| formula | space group | case | method | remark | result |
|---|---|---|---|---|---|
| single Cl-for-O substitution in an amorphous oxide with cation composition In:Ga:Zn = 2:1:1 | - | at an O site originally bonded to Ga at 1.83 Å, Ga at 1.84 Å, Zn at 2.03 Å | DD-PBE0 | a learned potential made the glass; not checked against measurements; one site in one model | charge-state transition level (−/+) under the CBM -0.48 eV |
| As substituting for Si at the (211) twin boundary in C11b MoSi2 | - | substituting for Si 1.2 Å from the boundary plane, one solute atom per 0.85 nm² | r²SCAN | not checked against measurements | segregation energy relative to a substitutional site in bulk MoSi2 (negative = favorable segregation) -0.38 eV |
| bare TiN(100) | - | p-toluidine adsorbed, 1.16 nm² cell | transition-state theory on optB88-vdW//r2SCAN+rVV10 | not checked against measurements | Arrhenius activation energy of molecular desorption at 250 °C 1.38 eV; log10 k_des (k_des in s⁻¹) for desorption of the intact molecule at 150 °C 1.9; log10 k_des (k_des in s⁻¹) for desorption of the intact molecule at 250 °C 5.1; log10 k_des (k_des in s⁻¹) for desorption of the intact molecule at 350 °C 7.2; log10 k_des (k_des in s⁻¹) for desorption of the intact molecule at 450 °C 8.7 |
| the gas-phase dissociative electron attachment e⁻ + Si(OH)4 → Si(OH)3⁻ + OH | - | - | B2GP-PLYP-D3(BJ)//ωB97X-D3(BJ) | not checked against measurements | thermodynamic threshold (T = 0 K) 4.57 eV |
| appearance of Cl⁺ from gaseous MoO2FCl under electron impact (co-products: MoO2F + 2 e⁻) | - | - | r2SCAN-D4//ωB97X-D3(BJ) | not checked against measurements | thermodynamic threshold (T = 0 K) 17.46 eV |
| gaseous CH3CHCH | - | - | ωB97M-V//ωB97X-D3(BJ) | not checked against measurements | adiabatic ionisation potential (AIP) for forming the rearranged cation 7.16 eV |
| Cu2O(100) with 5.6×10¹⁴ cm⁻² bridging OH (copper native oxide model) | - | reaction [C4H10O3P]* + Ru(tmm)(CO)3 → [C4H10O3P]Ru(tmm)(CO)2* + CO (Ru(tmm)(CO)3 = tricarbonyl(trimethylenemethane)ruthenium) at a full inhibitor layer of butylphosphonic acid (bound by BuPO3H2 + OH* → PC4H10O3* + H2O; 5.6 per nm²), 1.43 nm² cell, gas at 10 Pa | transition-state theory on rev-vdW-DF2//r2SCAN+rVV10 | not checked against measurements; from a constrained structure, not a true saddle; the final products' energy is unknown; with estimated vibrations | base-10 logarithm of the per-site net rate in s⁻¹ at 150 °C, assuming no competing reactions -82.1; base-10 logarithm of the per-site net rate in s⁻¹ at 250 °C, assuming no competing reactions -66.5; base-10 logarithm of the per-site net rate in s⁻¹ at 350 °C, assuming no competing reactions -56.0 |
| Si-doped Σ3 (112)[1-10] symmetric tilt grain boundary of fcc Al | - | substituting on the most open Al site, one solute atom per 0.78 nm² | r²SCAN | this method missed its lab check | solute segregation energy, referenced to a substitutional site in bulk Al (negative values favour segregation) -0.11 eV |
| TaCl + H⁻ channel of DEA to gaseous TaHCl | - | - | CCSD(T)//ωB97X-D3(BJ) | not checked against measurements; includes a large, rough spin-orbit shift; a ground state's spin is unsure | thermodynamic threshold (T = 0 K) 2.06 eV |
| a-InGaO (In:Ga = 2:1) | - | O atom (bonded to 2 In and 1 Ga; 1.63 Å from the defect) at interstitial H (charge -1; as a hydroxyl; nearest metals In at 2.5 Å, Ga at 2.5 Å, In at 2.6 Å, In at 2.6 Å and In at 2.9 Å) | r²SCAN | not checked against measurements; a learned potential made the glass; it may ionize in a larger cell; metals trap two of the electrons, and in HSE06 such forms are almost never as stable as charge +1; includes a lasting rearrangement of the glass; without the cell's charged background, about 0.2 eV higher per unit of positive charge; with the core hole its sign may differ | O 1s binding energy shift in the initial-state approximation, relative to the O mean in the pristine film -0.12 eV; initial-state O 1s core-level binding energy shift relative to the same atom in the defect-free structure 0.19 eV |
| wurtzite Al0.67Sc0.33N with La on 8.33% of the cation sites | - | (0001) film at 0% biaxial strain, one quasi-random Al28Sc16La4N48 cell, uniform polarization reversal through the layered hexagonal structure | PBEsol | the same calculation in r2SCAN+rVV10 missed its lab check; real films switch at far lower fields | Ec,int from the path's maximum slope, forward direction 23.3 MV/cm; intrinsic Ec from the steepest slope of the path (backward) 23.9 MV/cm |
| dissociative attachment of a free electron to TiH4 (gas phase, products TiH3⁻ and H) | - | - | CCSD(T)//ωB97X-D3(BJ) | not checked against measurements | thermodynamic threshold (T = 0 K) 1.27 eV |
| Si0.5Ge0.5(100)-(2×1), with one H on each dimer atom | - | reaction Ge-H* + Si2H6 → Ge-SiH2(SiH3)* + H2, 1.22 nm² cell | r2SCAN+rVV10 | one random arrangement of the alloy | d(Si–Ge) of the new bond in the product 2.39 Å |
| amorphous In-Ga-Zn oxide (In:Ga:Zn = 10:1:1) | - | O atom (bonded to 2 In and 1 Zn; 2.80 Å from the defect) at an O vacancy holding one H (charge +1; as H on metal; the missing O was bonded to 3 In; nearest metals In at 2.1 Å, In at 2.3 Å, In at 2.4 Å, In at 2.9 Å and Zn at 3.2 Å) | r²SCAN | not checked against measurements; a learned potential made the glass; without the cell's charged background, about 0.2 eV higher per unit of positive charge; with the core hole its sign may differ | O 1s binding energy shift in the initial-state approximation, relative to the O mean in the pristine film -0.15 eV; initial-state O 1s core-level binding energy shift relative to the same atom in the defect-free structure 0.18 eV |
| gas-phase dissociative ionization e⁻ + As(iPr)Cl2 → As(iPr)Cl⁺ + Cl + 2 e⁻ | - | - | ωB97M-V//ωB97X-D3(BJ) | not checked against measurements | thermodynamic threshold (T = 0 K) 11.22 eV |
| W at the Σ11 (113)[1-10] symmetric tilt grain boundary of fcc Rh | - | one solute atom per 0.84 nm² | RPBE | the same calculation in r2SCAN missed its lab check | lowest segregation energy, referenced to a substitutional site in bulk Rh (negative values favour segregation) -0.01 eV |
| non-crystalline In–Ga–Zn oxide with [In]:[Ga]:[Zn] = 5:1:6 | - | O atom (bonded to 1 In and 3 Zn; 2.98 Å from the defect) at an O vacancy holding one H (charge +1; as H on metal; the missing O was bonded to 2 In and 2 Zn; nearest metals Zn at 2.2 Å, In at 2.2 Å, Zn at 2.6 Å, Zn at 2.6 Å and In at 2.7 Å) | HSE06 on r2SCAN geometries | such values missed their lab check; a learned potential made the glass | C_Q(¹⁷O) -1.55 MHz |
| removal of the CH3C(O)CHC(CH2)O ligand from adsorbed Mo(CH3C(O)CHC(CH2)O) on Mo(321) to form Mo* + CH3C(O)CHC(CH2)O* | - | - | optB88-vdW//rev-vdW-DF2 | the same calculation in rev-vdW-DF2 missed its lab check | Ea from the adsorbed reactant 0.75 eV |
| a-GaZnO (Ga:Zn = 2:1) | - | O atom (bonded to 3 Ga; to 3 Ga and 1 Zn without the defect; 3.31 Å from the defect) at an O vacancy (charge 0; the missing O was bonded to 1 Ga and 2 Zn; nearest metals Zn at 1.3 Å, Ga at 1.8 Å, Zn at 2.8 Å, Ga at 3.0 Å and Zn at 3.1 Å) | HSE06 on r2SCAN geometries | such values missed their lab check; a learned potential made the glass; includes a lasting rearrangement of the glass | C_Q(¹⁷O) 3.71 MHz |
| thermal ALD of Ru on Ru(0001) from Ru(dmbd)(CO)3, then O2 | - | doses: 10 Pa for 2 s then 100 Pa for 10 s, with 5 s purges, dmbd: 2,3-dimethylbutadiene | a mean-field microkinetic model on r2SCAN+rVV10//rev-vdW-DF2 (worse than guessing on published processes) | this model missed its lab check; the model has no sink for the precursor's carbon, so any that stays limits growth; self-limited growth; may be a numerical spike | net Ru growth per cycle at 200 °C 1.1 atoms/nm² |
| trigonal tellurium | #152 | chlorine at an interstitial site | r2SCAN+rVV10 | - | r_min(Cl–Te), charge state q = +1 2.57 Å; r_min(Cl–Te), charge state q = -1 2.88 Å |
| Σ41 (338)[1-10] symmetric tilt grain boundary in bcc Ta | - | - | PBEsol + Landauer transport | the same calculation in r2SCAN missed its lab check; may depend on the cell's size | area-specific resistance 0.701 fΩ m²; average reflection probability R 55.7 %; G/A (Landauer) 0.7936 ×10¹⁵ S/m² |
| aqueous cleavage of the Si-Si bond of SiH(OH)-SiH2 in the ring SiH(OH)(SiH2)4 (a cluster model of amorphous silicon) by water | - | 3 further explicit waters, in pure water, an alternative to the lowest path found, associative path | LC-ωPBE-D3(BJ)/SMD//B3LYP-D4 | this method missed its lab check | Gibbs free energy barrier at 25 °C (largest rise from the reactants or any preceding minimum) 100.8 kJ/mol |
| trinickel silicide | #221 | one C atom captured by the Si monovacancy | r²SCAN | not checked against measurements | common logarithm of the vacancy content per matrix atom that puts half of the C in C–vacancy complexes at 100 °C -13.9; common logarithm of the vacancy content per matrix atom that puts half of the C in C–vacancy complexes at 400 °C -8.5; common logarithm of the vacancy content per matrix atom that puts half of the C in C–vacancy complexes at 800 °C -6.1 |
| amorphous InGaZnO4 (a-InGaZnO4) | - | Zn atom (bonded to 4 O; 3.22 Å from the defect) at an O vacancy holding one H (charge -1; as H on metal; the missing O was bonded to 1 In, 1 Ga and 2 Zn; nearest metals Ga at 1.7 Å, Zn at 2.0 Å, Zn at 2.4 Å, In at 3.1 Å and Ga at 3.2 Å) | r²SCAN | such values missed their lab check; a learned potential made the glass; it may ionize in a larger cell; metals trap two of the electrons, and in HSE06 such forms are almost never as stable as charge +1 | QCC C_Q for Zn-67 21.5 MHz; η (EFG) 0.80 |
| cleavage of chlorine from surface-bound Ta(CH3)2Cl, with Ta(CH3)2 and Cl both staying adsorbed, on TaSi2(10-12) terminated by silicon | - | - | harmonic transition-state theory on RPBE//rev-vdW-DF2 | the surface itself rearranges | log₁₀ of the forward rate constant kf (s⁻¹) at 200 °C 7.8; log₁₀ of the forward rate constant kf (s⁻¹) at 300 °C 8.8; log₁₀ of the forward rate constant kf (s⁻¹) at 400 °C 9.5 |
| zincblende carborundum | - | barium at the silicon position, charge +2, 4 unpaired electrons, no free-carrier scattering, 1e20 defects/cm³ | HSE06 (partly with r2SCAN force constants) + T-matrix and Boltzmann transport | the same calculation in r2SCAN missed its lab check on dopants that give free carriers; the defect's scattering is probably a little low; leaves out scattering by the defect's spin or reorientation; may not be converged in the phonon mesh | phonon thermal conductivity at room temperature with mean free paths limited to 20 nm by boundary scattering 30.0 W m⁻¹ K⁻¹; phonon thermal conductivity at room temperature with mean free paths limited to 100 nm by boundary scattering 65.2 W m⁻¹ K⁻¹; phonon thermal conductivity at room temperature with mean free paths limited to 1000 nm by boundary scattering 102 W m⁻¹ K⁻¹ |
| the gas-phase reaction Sc(tBu)3 → ScH(tBu)2 + Me2C=CH2 | - | - | r2SCAN-D4//PBE0-D3(BJ) | not checked against measurements; the saddle lies below the separated products | ΔH^‡(298 K), single step 65.1 kJ/mol |
| bare Cu(111) | - | ordered monolayer of the carboxylic acid C11H5F17O2 (R-COOH → RCOO* + ½ H2, R = 1H,1H,2H,2H-perfluorodecyl), 3.04 molecules per nm², 1 per cell | optB88-vdW on rev-vdW-DF2 geometries | this kind of calculation missed its lab check; such changes were mostly too negative; noisy by about 0.05 eV | ΔWF upon coating 0.89 eV |
| the gas-phase dissociation InH(OiPr)⁺ → InH⁺ + OiPr | - | - | ωB97M-V//ωB97X-D3(BJ) | not checked against measurements | fragmentation energy at 0 K 3.20 eV |
| B_Si substitutional defect at the Σ5 (210)[001] symmetric tilt GB in NiSi2 (fluorite) | - | one solute atom per 1.30 nm² | r²SCAN | not checked against measurements; the solute relaxes over 1 Å off that site | E_seg at the most stable segregation site, relative to a substitutional site in bulk NiSi2 (negative if bound) -1.16 eV |
| O3 on dehydrated amorphous SiO2 with strained, exposed Si and 1.4 free OH/nm² | - | coverage 0.69 per nm², intact | rev-vdW-DF2//r2SCAN+rVV10 | the same calculation in r2SCAN+rVV10 missed its lab check; one small patch, and a learned potential made the glass; the surface is metastable, as it has a lower form | adsorbate binding energy Eb (more negative = stronger binding) -0.62 eV |